DFT results

With PBE0@PBE, we obtain for SnGeSi2O8 in Pm (+1.6% uniaxial strain along [001]) a calculated minimum direct band gap of 4.976 eV.
With GW (G₀W₀@PBEsol), we obtain for Al2AsSb in P3m1 a calculated band gap Eg of 1.04 eV.